crystal; symmetry; system; method; remark; result
c-hafnium(IV) nitride; -; Te atom occupying a Hf lattice site (Te(Hf)), on 1 of 24 sublattice sites; PBEsol; -; substitutional energy 7.89 eV
orthorhombic intermetallic TaNbW2Co12; Pmm2, orthorhombic; neutral vacancy on the Co sublattice (V(Co)) (site 2 of 8), vs. pure elements, 32 atoms/cell; PBEsol; -; defect formation energy 2.18 eV
cubic intermetallic MoCoGa(110) surface; F-43m, cubic; 5.9 Å thick film; mBEEF; -; work function 4.44 eV
monoclinic calcium vanadium oxide Ca2VO3; C2/m, monoclinic; Zr atom occupying a vanadium lattice site (Zr(V)), on 1 of 8 sublattice sites; LDA; doubtful: the moment doesn't fit the electron count, so bands are partly filled on this k-mesh; calculated gap between the highest occupied and lowest unoccupied levels 0.000 eV
orthorhombic tantalum ruthenium boride TaRuB; Pmma, orthorhombic; -; PBEsol+DMFT; -; "largest local d moment surviving at long times in the paramagnet 0.113 Bohr magnetons; maximum equal-time d-shell moment 1.515 Bohr magnetons"
monoclinic TiHf3S3Se5; Pm, monoclinic; 2D slab, 2-layer-thick film; r2SCAN+rVV10; -; calculated smallest direct gap 0.466 eV
tetragonal intermetallic ScPd14Ag; P4/mmm, tetragonal; neutral vacancy on the Pd sublattice (V(Pd)) (site 1 of 5), 32-atom simulation cell; PBEsol; -; electronic DOS in a window of about ±0.4 eV centered on the Fermi energy 1.150 states/eV per atom
orthorhombic iridium germanide IrGe(110) surface; Pnma, orthorhombic; 9.0 Å thick film; HSE06; doubtful: it includes the strain energy of another functional's geometry; surface energy 1.99 J m⁻²